DFT results

Within r2SCAN+rVV10, the reaction Si-O + H2 → Si-H + H-O of one molecule with one Si-O bond in ZrSiO4 in the amorphous state (at one 1.67 Å bond picked for a low product, with the attacked Si bonded to 4 O, and the leaving O to 1 Si and 2 Zr at angles of 98° and 105° to the bond, at the transition state) (remark: a learned potential made the glass) is found to have a Bader atomic charge Q of the attacked silicon centre of 3.16 e, a q_Bader(leaving O) of -1.27 e, a net Bader charge on the reacting molecule's attacking H of -0.28 e and a Bader charge q(H) of the transferred atom of 0.24 e.
one hafnium atom incorporated on the cobalt sublattice of CoSi2 at 1.9 Å below the Co/Si-terminated (110) face (Hf does not stay on-site when relaxed) was studied in r2SCAN+rVV10 on rescaled rev-vdW-DF2 geometries (remark: the same calculation in rev-vdW-DF2 missed its lab check on pure metals; a host atom moved far off its site; metastable, as the impurity lies lower away from the site), where its Hf-for-Co substitutional energy E_subst (reference states: pure solid Hf, pure ferromagnetic solid Co) equals 1.02 eV and its segregation energy relative to the equivalent site 3.8 Å below the surface (negative if this site is favored) equals -1.22 eV.
Al-substituted polar orthorhombic Hf0.25Zr0.75O2 with Al on 6.25% of cation sites and 1.56% of the O sites vacant to compensate it (zero external stress, single Zr23Hf7Al2O63 SQS cell, concerted ferroelectric switching by O migration across the cation layers via Pbcm) was studied in DFT-LDA (remark: not checked against measurements), where its polarization switching barrier equals 128.3 meV per formula unit, its E_reversed − E_initial (dopants fixed in place) equals 12.7 meV per formula unit and its ferroelectric polarization Ps along c, half of the total reversal 2P_s equals 72.1 μC/cm2.
The Sn_{Hf}-Ta_{Hf} complex in monoclinic HfO2 (space group P2_1/c, #14) (charge 0, spin 1/2, about C1 symmetry, nucleus: Hf with 7 O at 2.05 to 2.24 Å, 3.96 Å from the atom with the most spin) was studied in DD-PBE0 on HSE06 geometries (remark: this charge is never the stable one), where its spin density integrated over the atom's Voronoi cell equals 0.006 electrons.
An In atom (bonded to 5 O; to 6 O without the defect; 2.35 Å from the defect) at an O vacancy (charge +2; the missing O was bonded to 3 In; nearest metals In at 2.3 Å, In at 2.4 Å, In at 2.5 Å, Zn at 3.2 Å and In at 3.4 Å) in In-Ga-Zn oxide (amorphous, 2:1:2 metal atomic ratio) was studied in HSE06 on r2SCAN geometries (remark: such values missed their lab check, which had only other elements; a learned potential made the glass; includes a lasting rearrangement of the glass), where its ¹¹⁵In C_Q equals 146 MHz.
The band of the Zr-O stretch of O bonded to Mo and Zr (mixed with the antisymmetric Zr-O stretch of O bonded to Mo and three Zr; Mo-O stretch of O bonded to Mo and three Zr; one mode per cell) at the reacting site after the step O-H* + MoO2Cl2 → O-MoO2Cl* + HCl on hydroxylated m-ZrO2(-111) (4.5 μ-OH per nm²) (in-plane cell area of 1.3 nm²) was studied in DFT (PBEsol) (remark: not checked against measurements; the product may have lower forms; less sure, as it couples to atoms that were held), where its IR intensity per cell with the field normal to the surface equals 9.5 km/mol.
Within r2SCAN meta-GGA, K_{i} in WN (space group Pm-3m, #221) is found to have a partial charge on potassium from Bader analysis of 0.52 e, a K site moment, m(K) of 0 μ_B, a relaxation volume ΔV_rel of 11.0 Å^3 and a nearest K–N separation of 2.24 Å.
Within PBE0-D3(BJ)/SMD//B3LYP-D4 with no outer waters, the aqueous-phase ligand exchange between [Pt(OH)4(H2O)2] and NH3 yielding [Pt(NH3)(OH)4(H2O)] + H2O (remark: not checked against measurements, and ωB97M-V/SMD's mean absolute error on binding constants is 9.3 log units) is found to have a decimal logarithm of the equilibrium constant K at 25 °C of 13.9.
Hg_{C} in cubic diamond (C) (charge 0, spin 1, about C2v symmetry, nucleus: Hg with 4 C at 1.91 to 1.96 Å, part of the defect, 1.96 Å from the atom with the most spin) was studied in DD-PBE0 on HSE06 geometries (remark: the isotropic part lacks core polarization), where its Fermi contact hyperfine coupling of ¹⁹⁹Hg equals -803 MHz and its anisotropic ¹⁹⁹Hg hyperfine constant b (A∥ = a + 2b) equals -164 MHz.
An In atom (with a share of the trapped electrons; neighbours O at 2.09, 2.10 and 2.18 Å; nearest metal In at 2.96 Å; 3.32 Å from the defect) at interstitial H (charge -1; as a hydroxyl; nearest metals Zn at 2.6 Å, Zn at 2.6 Å, In at 2.7 Å, In at 2.7 Å and Zn at 3.0 Å) in amorphous In-Zn oxide (In:Zn = 1:1) was studied in r2SCAN ΔSCF (remark: not checked against measurements; a learned potential made the glass; it may ionize in a larger cell; metals trap two of the electrons, and in HSE06 such forms are almost never as stable as charge +1; includes a lasting rearrangement of the glass; without the cell's charged background, about 0.2 eV higher per unit of positive charge), where its indium 3d core-level binding energy minus its mean value in the film without defects equals -0.59 eV.
the gas-phase ligand exchange WH2Br3 + AlH3 → WH3Br2 + AlH2Br was studied in transition-state theory with Eckart tunneling on PW6B95-D3(BJ)//ωB97X-D3(BJ) (remark: not checked against measurements; in ωB97M-V at 300 °C it's limited by collisions, so only an upper bound; overstated, as the saddle lies below the reactants; the pair may be trapped as a complex; strong spin-orbit coupling is left out), where its log10 rate constant (cm3 molecule-1 s-1, 100 °C, high-P limit) equals -9.4, its log10 rate constant (cm3 molecule-1 s-1, 200 °C, high-P limit) equals -9.3, its log10 rate constant (cm3 molecule-1 s-1, 300 °C, high-P limit) equals -9.3 and its log10 rate constant (cm3 molecule-1 s-1, 400 °C, high-P limit) equals -9.3.
Within HSE06 hybrid DFT, B substituting for Si, plus added H, near the SiO2/Si(001) interface in structural model 3 (7.7 Å deep in Si, measured from interface 1) (remark: one site in one model; the passivant doesn't stay bonded at the defect; its depth differs with its charge) is found to have a total spin moment in charge state -2 of 0.00 μ_B.